Computed values

Task: estimate the r²SCAN result for SbO2F (space group Cc).
Answer: vib. entropy (50 K) 3.6 J/(mol K)

Task: estimate the r2SCAN+U result for Sr3Co2O4Cl2 (space group I4/mmm).
Answer: vib. entropy (50 K) 21 J/(mol K), vib. entropy (100 K) 86 J/(mol K), vib. entropy (200 K) 210 J/(mol K), vib. entropy (298 K) 301 J/(mol K), vib. entropy (600 K) 481 J/(mol K) and vib. entropy (1000 K) 618 J/(mol K)

Q: What does r2SCAN+U give for Mn2Ti3O8 (space group C2/m)?
A: The vib. entropy (50 K) is 12 J/(mol K).

Q: What does r2SCAN+rVV10 give for TeO3 (space group C2/m)?
A: The vib. entropy (50 K) is 5.6 J/(mol K).

Q: What does r²SCAN give for SnP2O7 (space group P21/c)?
A: The vib. entropy (50 K) is 10 J/(mol K).

Task: estimate the r2SCAN+U result for V2MoSiO6 (space group P1).
Answer: vib. entropy (50 K) 4 J/(mol K)

Q: What does r2SCAN+rVV10 give for Pb15TiO17 (space group Pmm2)?
A: The vib. entropy (50 K) is 175 J/(mol K).